DFT results

At the HSE06 level, Bi2MgMnS4Br2 (C2/m) shows a theoretical E_g^dir of 2.53 eV and a theoretical electronic band gap E_g with SOC included of 1.95 eV.
At the r2SCAN level, calcium nickel rhodium germanide (CaNiRhGe2) (I-4m2) shows a Ca 3d contribution to N(E_F) in states per eV per Ca atom of 0.31, a Ni 3d contribution to N(E_F) in states per eV per Ni atom of 0.74, a Rh 4d contribution to N(E_F) in states per eV per Rh atom of 0.67, a Ge 4s contribution to N(E_F) in states per eV per Ge atom of 0.030 and a Ge 4p contribution to N(E_F) in states per eV per Ge atom of 0.37.
According to r2SCAN, Cd5(AsO4)3Cl (P63/m) has a B/G of 3.03, a longitudinal sound velocity v_L of 4.84 km s⁻¹, a sound velocity v_T (shear mode) of 2.32 km s⁻¹, a mean sound velocity v_m of 2.61 km s⁻¹, a Debye temperature θ_D of 324 K and a minimum phonon thermal conductivity of 0.92 W/(m·K).
According to r2SCAN, CuPO3 (C2/m) has a NN P–O separation of 1.50 angstrom and a NN Cu–O separation of 1.90 angstrom.
According to r2SCAN, Y3Au intermetallic (Pnma) has a total spin magnetic moment with spin-orbit coupling of 0.58 μB per formula unit.
At the r²SCAN+rVV10 level, tantalum platinum sulfide (Ta4Pt3S16) (C2/m) shows a Bader partial charge averaged over Pt sites of 0.40 e, a Bader partial charge averaged over Ta sites of 2.13 e and a Bader partial charge averaged over S sites of -0.61 e.
According to r2SCAN, calcium bismuth tantalum oxide (Ca2BiTaO6) (R-3) has an effective hole mass parallel to the ab plane of 0.49 m₀ and an effective mass of holes in the c direction of 3.1 m₀.
At the r²SCAN+rVV10 level, actinium thorium telluride (AcThTe6) (Amm2) shows an Ac 6d contribution to N(E_F) in states per eV per Ac atom of 0.033, an Ac 5f contribution to N(E_F) in states per eV per Ac atom of 0.024, a Th 6d contribution to N(E_F) in states per eV per Th atom of 0.081, a Th 5f contribution to N(E_F) in states per eV per Th atom of 0.15, a Te 5s contribution to N(E_F) in states per eV per Te atom of 0.013 and a Te 5p contribution to N(E_F) in states per eV per Te atom of 0.21.
At the r2SCAN level, Ba2NiIrIn4 (Amm2) shows a Ba 5d contribution to N(E_F) in states per eV per Ba atom of 0.40, a Ni 3d contribution to N(E_F) in states per eV per Ni atom of 0.45, an Ir 5d contribution to N(E_F) in states per eV per Ir atom of 0.59, an In 5s contribution to N(E_F) in states per eV per In atom of 0.053 and an In 5p contribution to N(E_F) in states per eV per In atom of 0.44.
According to r²SCAN+rVV10, cesium hafnium sulfide (Cs6HfS4) (P63mc) has an average volume per atom of 40.1 A^3/atom.
At the r2SCAN level, titanium osmium silicide (TiOsSi) (Ima2) shows a L* of 79, an a* coordinate in CIELAB color space of -1, a color parameter b* of -1 and a C* (CIELAB color) of 1.
At the HSE06 level, cesium sodium thallium fluoride (CsNa2TlF6) (R3) shows a theoretical band gap of 5.33 eV.